Computed values

bare α-Al2O3 (0001) substrate, surface Al atom (bonded to 3 O, and to C of the adsorbate; 0.4 Å above the adsorbate-free surface's top heavy atom) beside reacted GaEt3 (split into C4H10Ga (on Al and O) and C2H5 (on Al)), coverage 0.73 per nm² | PBEsol ΔSCF on r²SCAN+rVV10 geometries (remark: its lab check passed, but had no case like this; its calibration, in a metal, may not carry over; other products may be lower) | aluminum 2p3/2 ionisation energy referred to the adsorbate-free surface's vacuum level after calibration against a single measured line 78.48 eV
bare NiAl(110), surface Al atom (bonded to 6 Ni and 4 Al, and to C of the adsorbate; level with the adsorbate-free surface's top heavy atom) beside intact adsorbed CH3, coverage 1.08 per nm² | PBEsol ΔSCF on r²SCAN+rVV10 geometries (remark: its lab check passed, but had no case like this; its calibration, in a metal, may not carry over) | E_B(Al 2p3/2) (E_F = 0, calibrated to one experimental line) 72.67 eV
bare RuAl(110), surface Al atom (bonded to 6 Ru and 4 Al, and to Cl of the adsorbate; 0.1 Å below the adsorbate-free surface's top heavy atom) beside reacted TaCl5 (split into Cl4Ta (on Al and Ru) and Cl (on Al and Ru)), coverage 1.00 per nm² | RPBE ΔSCF on r²SCAN+rVV10 geometries (remark: its lab check passed, but had no case like this; its calibration, in a metal, may not carry over; other products may be lower) | E_B(Al 2p3/2) (E_F = 0, calibrated to one experimental line) 72.43 eV
bare AlN(10-10), Al atom (bonded to 3 Cl, and to 2 N and Al of the surface) of intact adsorbed AlCl3, coverage 1.08 per nm² | HSE06 ΔSCF on r²SCAN+rVV10 geometries (remark: its lab check passed, but had no case like this; its calibration, in a metal, may not carry over; at best metastable, as a reacted form is lower) | aluminum 2p3/2 ionisation energy referred to the adsorbate-free surface's vacuum level after calibration against a single measured line 80.20 eV
pristine Al(111), surface Al atom (bonded to 6 Al, and to N of the adsorbate; 0.3 Å above the adsorbate-free surface's top heavy atom) beside the adsorbed product of the step SiMe3* → SiMe2* + Me* (earlier: SiMe3(NMe2) dissociates at its bond to NMe2), coverage 0.91 per nm² | RPBE ΔSCF on r²SCAN+rVV10 geometries (remark: its lab check passed, but had no case like this; the product may have lower forms) | E_B(Al 2p3/2) (E_F = 0, calibrated to one experimental line) 72.99 eV | Al 2p3/2 binding energy shift relative to the substrate peak 0.34 eV
(101) face of alpha-cristobalite SiO2 carrying 4.9 hydroxyls per square nanometre as single silanols, Al atom (bonded to F and 2 C, and to O of the surface) of intact adsorbed AlMe2F, coverage 0.61 per nm² | r²SCAN ΔSCF on r²SCAN+rVV10 geometries (remark: its lab check passed, but had no case like this; its calibration, in a metal, may not carry over) | aluminum 2p3/2 ionisation energy referred to the adsorbate-free surface's vacuum level after calibration against a single measured line 79.32 eV